Calculated properties

* AlLu₂As₃ (P-6m2, hexagonal): DFT (PBEsol) density of states within about 0.2 eV of the Fermi level 0.181 states/eV per atom
* W4AlN5 (I4/m), at 3 GPa: vdW-DF2 (remark: doubtful) density of states within about 0.2 eV of the Fermi level 0.207 states/eV per atom
* Cu₄CaLi (Cmmm, orthorhombic): DFT (PBE) density of states within about 0.2 eV of the Fermi level 0.396 states/eV per atom
* Ge₃C (P-4m2, tetragonal), [100] axis strained uniaxially by -1%: PW91 density of states within about 0.2 eV of the Fermi level 0.114 states/eV per atom